First-principles data

When an O atom (bonded to 1 In and 2 Ga; 2.91 Å from the defect) at an O vacancy (charge +2; the missing O was bonded to 1 In and 2 Ga; nearest metals Ga at 2.1 Å, Ga at 2.4 Å, In at 2.5 Å, Ga at 3.6 Å and Ga at 3.6 Å) in amorphous In-Ga oxide (In:Ga = 1:5) is calculated with r2SCAN meta-GGA (remark: such values missed their lab check; a learned potential made the glass; includes a lasting rearrangement of the glass), the quadrupole coupling C_Q of ¹⁷O is 4.26 MHz and the field-gradient asymmetry η is 0.35.
We ran r2SCAN meta-GGA on interstitial H near the SiO2/Ge(001) interface (4.2 Å on the Ge side of interface 2, coordinated by 2 Ge at charge +1 and by 1 Ge at charge -1) (remark: one site in one model; shallow levels aren't counted; its depth differs with its charge) and found that its stable charge with the Fermi level at the VBM of Ge is 1 e and its stable charge with the Fermi level at the CBM of Ge is -1 e.
When the surface reaction CO2(a) → CO(a) + O(a) on Mo(321) at a pre-existing CO coverage of 9.0 nm⁻² (in-plane cell area 1.11 nm²) is calculated with rev-vdW-DF2 (remark: this method missed its lab check on clean surfaces' barriers; the layer has a lower arrangement that the search missed; the barrier may be far too high, as the path may not begin at the reactant's lowest pose; the layer rearranges into a higher form than its reference, and a lower one may exist; the search may have missed a lower arrangement of the layer), the energy of the transition state less that on the clean surface, both relative to the gas is 1.23 eV.
When an In atom (neighbours O at 2.08, 2.10, 2.16 and 2.20 Å; H at 1.88 Å; nearest metal In at 3.23 Å; 1.88 Å from the defect) at an O vacancy holding one H (charge +1; as H on metal; the missing O was bonded to 3 In; nearest metals In at 2.1 Å, In at 2.2 Å, In at 2.3 Å, In at 3.1 Å and In at 3.2 Å) in In2O3 (amorphous) is calculated with r2SCAN meta-GGA (remark: not checked against measurements; a learned potential made the glass; without the cell's charged background, about 0.2 eV higher per unit of positive charge; with the core hole its sign may differ), the initial-state In 1s binding-energy shift (relative to its element's mean in the defect-free film) is 0.22 eV and the initial-state In 1s binding-energy shift (relative to the same atom without the defect) is 0.36 eV.
When Al on Hf's site next to Al on Hf's site in monoclinic HfO2 (P21/c) (net spin 1 μB at charge -1 and 0 μB at charge -2, in a metastable form at charge -1) is calculated with r2SCAN meta-GGA (remark: one charge is never the lowest (negative U); this method missed its lab check), the transition level above valence band (-1/-2) is 0.52 eV and the transition level below conduction band (-1/-2) is 4.07 eV.
When an O atom (neighbours In at 2.10 Å (which has 5 O), In at 2.12 Å (6 O), In at 2.13 Å (5 O), In at 2.56 Å (6 O); 2.59 Å from the defect) at interstitial H (charge -1; as H on metal; nearest metals Ga at 1.5 Å, In at 2.5 Å, Ga at 2.6 Å, Ga at 3.1 Å and In at 3.4 Å) in In-Ga-O in the amorphous phase (In:Ga at. ratio 2:1) is calculated with r2SCAN meta-GGA (remark: such values missed their lab check; a learned potential made the glass; usually not the lowest form at this charge; includes a lasting rearrangement of the glass), the quadrupole coupling C_Q of ¹⁷O is 3.65 MHz and the field-gradient asymmetry η is 0.11.
We ran HSE06 ΔSCF on r2SCAN geometries on a Zn atom (neighbours O at 1.99, 2.01, 2.08, 2.11 and 2.20 Å; nearest metal Zn at 2.86 Å) in amorphous In-Ga-Zn oxide (In:Ga:Zn = 5:1:3) (defect-free, quenched sample 5) (remark: not checked against measurements; a learned potential made the glass) and found that its core-level Zn 2p binding-energy shift (relative to its element's mean in the defect-free film) is -0.15 eV.
When an O atom (bonded to 2 Ga and 1 Zn at 1.82 to 1.98 Å) in amorphous multicomponent oxide with In, Ga and Zn cations in a mole ratio of 1:2:1 (pristine, quenched model 6) is calculated with HSE06 on r2SCAN geometries (remark: such values missed their lab check; a learned potential made the glass), the quadrupole coupling C_Q of ¹⁷O is 6.09 MHz.
We ran r2SCAN ΔSCF on r2SCAN+rVV10 geometries on a surface Zn atom (bonded to 3 O, and to N of the adsorbate; 0.1 Å below the adsorbate-free surface's top heavy atom; one of 2 alike) beside the adsorbed product of the step Sn(NMe2)4 → Sn(NMe2)3* + NMe2* on adsorbate-free wurtzite-type ZnO(10-10) (at a coverage of 0.75/nm²) (remark: its lab check passed, but had no case like this; its calibration, in a metal, may not carry over; the product may have lower forms) and found that its core-level Zn 2p3/2 binding energy (from the vacuum level of the adsorbate-free surface, calibrated to one measured line) is 1026.67 eV.
When one Hf atom adsorbed on θ-TaN(0001) with NH occupying every site of the next N layer is calculated with rev-vdW-DF2 (remark: the same calculation in r2SCAN+rVV10 missed its lab check on metal adatoms; it has partly or wholly broken a bond of the surface; an idealized termination), the adsorption energy from the free atom (negative if bound) is -7.764 eV.
When gallium vacancy near the heterointerface of pseudomorphic Al0.5Ga0.5N grown on GaN(0001) (d = 4.2 Å from interface 2 into GaN, (000-1) N-face of GaN abutting Al0.5Ga0.5N, NN: 4 N) is calculated with TASK (remark: one site in one model; a metastable level in HSE06; a broken-symmetry spin state; the same calculation in HSE06 missed its lab check), the transition level above valence band of GaN (+1/0) is 0.06 eV.
When the gas-phase ion-pair formation e⁻ + LaCl2(NHtBu) → LaCl2⁻ + NHtBu⁺ (rearranged) + e⁻ is calculated with r2SCAN-D4//ωB97X-D3(BJ) (remark: not checked against measurements), the thermochemical threshold energy at 0 K is 7.62 eV.
When a Ga atom (neighbours O at 1.80, 1.81 and 1.86 Å; nearest metal Ga at 2.62 Å; 1.92 Å from the defect) with the most spin in its sphere at an O vacancy holding one H (charge 0; as H on metal; the missing O was bonded to 2 Ga and 1 Zn; nearest metals Ga at 1.6 Å, Ga at 1.9 Å, Zn at 2.3 Å, Ga at 3.0 Å and Ga at 3.3 Å) in Ga-Zn-O in the amorphous phase (Ga:Zn at. ratio 5:1) is calculated with HSE06 on r2SCAN geometries (remark: not checked against measurements; a learned potential made the glass; this method's Ga and In couplings were 30 to 70% too small in two measured radicals; the isotropic part lacks core polarization; this form is never the stable one in HSE06), the isotropic ⁶⁹Ga hyperfine coupling is 1424 MHz, the principal ⁶⁹Ga hyperfine value (smallest in size) is 1353 MHz, the principal ⁶⁹Ga hyperfine value (middle in size) is 1356 MHz and the principal ⁶⁹Ga hyperfine value (largest in size) is 1564 MHz.
When P on Ge's site next to a vacancy of Si in zinc-blende SiGe (F-43m) (an ordered alloy, net spin 1 μB at charge 0 and 2 μB at charge -1) is calculated with r2SCAN + one-dimensional multiphonon theory with HSE06 coupling (remark: the spin is unsure; other routes probably dominate; such values missed their lab check badly, and real capture can be far faster), the direct multiphonon capture cross-section at 300 K (electron capture at charge 0) is 7.2e-20 cm².
We ran HISS on a molybdenum vacancy near the interface of amorphous SiO2 on monolayer MoS2 (3.1 Å into the monolayer MoS2 from interface 2, at a site bonded to 6 S, Fermi level at the VBM of monolayer MoS2, against bcc Mo) (remark: one site in one model; the carrier is trapped on other atoms nearby; a hybrid's energy for a metal is a doubtful reference; not checked against measurements) and found that its formation energy (charge -1) is 8.70 eV.
When gaseous MgCp(SiH3)⁺ (doublet, cation of: (cyclopentadienyl)(silyl)magnesium) is calculated with ωB97X-D3(BJ), the zero-point energy is 2.937 eV.